First-principles data

1. amorphous InGaZnO4 (cooled at 270 K/ps), O atom (bonded to 1 In and 2 Zn; 3.03 Å from the defect) at interstitial H (charge -1; as a hydroxyl; nearest metals In at 2.4 Å, In at 2.6 Å, Zn at 2.6 Å, Zn at 2.8 Å and Ga at 2.9 Å): HSE06 on r2SCAN geometries (remark: such values missed their lab check; a learned potential made the glass; it may ionize in a larger cell; metals trap two of the electrons, and in HSE06 such forms are almost never as stable as charge +1; includes a lasting rearrangement of the glass) C_Q (e²qQ/h) of ¹⁷O 5.31 MHz